With DFT-PBEsol, we obtain for the hafnium platinum sulfide HfPt2S6 (#162) (remark: doubtful: it includes the strain energy of another functional's geometry) a formation energy from the elements of -0.82 eV/atom.

With AM05, we obtain for the (100) face of sodium aluminum silicide NaAlSi (#129) (8.1 Å film) a CBM depth below vacuum of 2.98 eV.

With MACE-MPA-0 (machine-learned potential), we obtain for PdNiGaAs (Pmn21) a lowest ω_opt(Γ) (< 0 if imaginary) of 71.47 1/cm.

With DFT-HSE06, we obtain for a ZrSiTe(100) slab (#129) (20.4 Å film) (remark: doubtful: the step to a band edge, which was taken from another method's bands, may not hold here) a work function of 4.11 eV.

Calculations on a TaSiAs(100) slab (#129) (3.5 Å film) with rVV10 yield a N(E) within ~0.2 eV of EF of 0.532 states/eV per atom.

With PET-MAD-S 1.6 (machine-learned potential), we obtain for the point defect Sb_Sn in SnSi2Ge3 (#156) (1 in 4) a substitution energy of 0.33 eV.

With SCAN, we obtain for a Ga3Al2P2As3(11-20) slab (#160) (6.0 Å film) a calculated minimum direct band gap of 0.682 eV.

Calculations on the point defect O_i× in titanium oxide TiO2 (#74) (under +3% of biaxial strain in the (100) plane, 30-atom cell) with PBE0 yield a calculated widest DOS gap near the Fermi level EF of 4.698 eV and a calculated electronic gap between occupied and empty levels of 4.698 eV. Experimentally, undoped TiO2 (phase not stated) has a band gap of 3.05 eV (above 800 K).

Calculations on a β-Ga2O3(100) slab (11.9 Å film) with CHGNet 0.3.0 (machine-learned potential) yield a specific surface energy of 0.26 J m-2.

With vdW-DF-cx, we obtain for the cesium cadmium fluoride Cs2CdF4 (#139) a calculated Eg of 4.06 eV.

Calculations on the (0001) surface of β-Ge3N4 (P63/m) (4.7 Å film) with PBE0@PBE yield a calculated minimum direct band gap of 2.002 eV.

Calculations on a PtSi2C2Sn(010) slab (#44) (9.7 Å film) with DFT-PBE yield a CBM depth below vacuum of 4.81 eV.